## 4H-carborundum, Sc–Cl complex (Sc_Si–Cl_C), 4H polytype, charge -1, spin 1/2, on the hexagonal site of C and the quasi-cubic site of Si, about C1 symmetry, nucleus: Si with 3 C at 1.83 to 1.84 Å, 1 Cl at 2.38 Å and 3 Si at 2.63 to 2.64 Å, with the most spin
r²SCAN on HSE06 geometries results
remark: the isotropic part lacks core polarization
isotropic ²⁹Si hyperfine coupling a: -117 MHz
axial ²⁹Si hyperfine coupling b (A∥ = a + 2b): -43.3 MHz

## c-elemental silicon, S at a substitutional site, charge +1, spin 1/2, about Td symmetry, nucleus: Si with 4 Si at 2.35 to 2.37 Å, 3.77 Å from the atom with the most spin, mean of 12 alike
HSE06 results
remark: the isotropic part lacks core polarization
isotropic ²⁹Si hyperfine coupling a: -10.5 MHz
axial ²⁹Si hyperfine coupling b (A∥ = a + 2b): -0.65 MHz